At the SevenNet-l3i5 (machine-learned potential) level, the (010) iron diantimonide surface (Pnnm) (12.9 Å film) shows a surface energy per unit area of 0.71 J/m².

At the DFT (r2SCAN) level, the (001) surface of rock-salt LaAs (Fm-3m) (6.2 Å film) shows a valence band maximum below the vacuum level of 3.76 eV.

According to DFT (PBEsol), the (001) surface of rock-salt YSb (Fm-3m) (6.1 Å film) has an average nearest-neighbour interatomic distance of 3.047 angstrom, a z_max − z_min of the slab's atomic positions of 3.376 angstrom and a minimum nearest-neighbour distance of 3.047 angstrom.

At the DFT-LDA level, a substitutional In impurity at the Si site (In_Si) in HgRh2Li4Si (R3m) (1 in 4) (remark: doubtful) shows a ΔE_sub of 0.81 eV.